Calculated properties

crystal; space group; system; functional; remark; result
Ag2GaBSe4; I-4, tetragonal; -; DD-RSH-CAM; -; computed DD-RSH-CAM band gap 2.35 eV
Ta2V3Si3; I4cm, tetragonal; (310) surface plane; r2SCAN meta-GGA; -; γ_surf 2.65 J m-2
SrGeTeO6; P312, trigonal; -; r2SCAN+rVV10; -; "G-modulus 58 GPa; Young's modulus 148 GPa"
WRu5; P-62m, hexagonal; -; r2SCAN meta-GGA; -; "density ρ 13.75 g/cm^3; ΔE vs. competing phases 20 meV/atom; crystal binding energy relative to isolated atoms 6.60 eV per atom; density of states at the Fermi level 0.73 per eV per atom"
Ba2Ca2Bi2S; I4/mmm; -; r2SCAN+rVV10; -; average volume per atom 36.0 Å^3/atom
ZnGaPS; R3m, rhombohedral; (01-15) surface plane; r2SCAN+rVV10; may be polar; γ_surf 1.15 J m-2
Sr2ZnSi; P2_1/m, monoclinic; -; r2SCAN meta-GGA; -; ΔEf -0.39 eV per atom
CrMn2AlB4; Pmmm; no spin; r2SCAN meta-GGA; -; "G-modulus 194 GPa; Young's modulus 470 GPa"
Mg2ZnAs2; P3m1, trigonal; (10-12) surface plane; r2SCAN+rVV10; -; γ_surf 0.77 J m-2
InGaTe; Cmcm, orthorhombic; -; HSE06 hybrid DFT; -; computed VBM–CBM gap 0.00 eV
LaAuBi2; P4/nmm, tetragonal; Vac_La^0 defect; r2SCAN meta-GGA; -; change in net spin moment caused by a single vacancy 0.00 μ_B
MgPd6Sb; Fm-3m, cubic; -; r2SCAN meta-GGA; -; ΔEf -0.46 eV per atom